Calculated properties

Calculations on the etch step (*Si)2Si(OH)2 + H2O(g) + NH3(g) → (*Si)Si(OH)3 + *SiH + NH3(g) (H2O breaking the Si-Si back bond, with NH3 as the proton's relay; once the site has reacted with 1 H2O) on H-terminated Si(100)-(2×1), one H per dimer atom (cell area 1.18 nm²) with RPBE//r²SCAN+rVV10 (remark: r2SCAN+rVV10 missed its lab check on barriers; a higher saddle may lie on the way; the saddle covers only part of the step) yield an activation barrier (from the adsorbed state) of 1.40 eV, a transition-state energy (relative to the separated reactants) of 0.96 eV and a reverse barrier (from the adsorbed products) of 1.44 eV.

Calculations on the reaction HfCl4 → HfCl3* + Cl* (opening one of the surface's Si-O bonds) on α-cristobalite SiO2(101) (Si-H coverage 4.9 nm⁻²) (supercell area of 1.63 nm²) with ωB97M-V//r²SCAN+rVV10 (remark: r2SCAN+rVV10 missed its lab check on barriers) yield an activation barrier (from the adsorbed state) of 1.44 eV and a transition-state energy (relative to the separated reactants) of 1.00 eV.

With rev-vdW-DF2//r²SCAN+rVV10, we obtain for the reaction Si-H* + Zr(NMe2)4 → Si-Zr(NMe2)3* + HNMe2 (ligand exchange on a hydrogen-ended surface) on Si0.5Ge0.5(100)-(2×1) slab whose dimer atoms each carry one H (surface supercell of 1.22 nm²) (remark: not checked against measurements; a lower path may exist; one random arrangement of the alloy) an activation barrier (from the adsorbed state) of 0.44 eV, a transition-state energy (relative to the separated reactants) of -0.18 eV, a reverse barrier (from the adsorbed products) of 0.34 eV and an overall barrier (largest rise from any state to a later one, desorption included) of 0.44 eV.

With rev-vdW-DF2//r²SCAN+rVV10, we obtain for the reaction OctSH → C8H17S* + H* (by S-H scission, opening one of the surface's Si-N bonds; OctSH = 1-octanethiol) on amorphous Si3N4 with 4.3 NH2 and 4.3 NH per nm² (2.33 nm² cell) (remark: r2SCAN+rVV10 missed its lab check on barriers; its edge-sharing tetrahedra may be unusually reactive; one patch of a glass that a learned potential made; the slab has a lower form) an activation barrier (from the adsorbed state) of 0.95 eV and a transition-state energy (relative to the separated reactants) of -0.01 eV.